Calculated properties

Task: estimate the rev-vdW-DF2//r2SCAN+rVV10 result for the reaction MoOCl4 → MoCl4* + O* on bare Ta(110) (1.23 nm² cell) (remark: r2SCAN+rVV10 missed its lab check on barriers; a higher saddle may lie on the way).
Answer: transition-state energy relative to the separated reactants -7.37 eV and maximum barrier from a local minimum on the reaction path 0.36 eV

Task: estimate the PBE0-D4//rev-vdW-DF2 result for Mn(C5H5)(CO)3 as a crystalline solid (molecular crystal, space group P21/c, 4 formula units per primitive cell) (remark: the same calculation in rev-vdW-DF2 missed its lab check on differences between like compounds; melting and decomposition are ignored; this method overstates metal-organics' vapor pressures, on average over tenfold; a very soft mode may overstate the entropy and pressure).
Answer: log10 of the vapor pressure in Pa at 0 °C 1.8, log10 of the vapor pressure in Pa at 25 °C 2.9, log10 of the vapor pressure in Pa at 50 °C 3.8, log10 of the vapor pressure in Pa at 100 °C 5.3 and sublimation temperature at 1 Torr vapor pressure 281 K

Task: estimate the B3LYP-D4/C-PCM with no outer waters result for the uncharged aqueous species [WO2F(OH)(H2O)2] (distorted octahedral, singlet).
Answer: highest harmonic vibrational frequency 3817 cm^-1

Q: What does transition-state theory on rev-vdW-DF2//r2SCAN+rVV10 give for tetrakis(tert-butoxo)hafnium adsorbed on a full inhibitor layer of acetylacetone (enol) (bound by Hacac → C5H7O2* + ½ H2; 2.5 per nm²), less one molecule per cell, on bare Ru(0001) surface (1.57 nm² cell) (remark: not checked against measurements; with estimated vibrations)?
A: The Ea(molecular desorption, 250 °C) in the Arrhenius rate law is 0.94 eV, the lg(k_des/s⁻¹), molecular desorption, T = 150 °C is 9.6 and the lg(k_des/s⁻¹), molecular desorption, T = 250 °C is 11.8.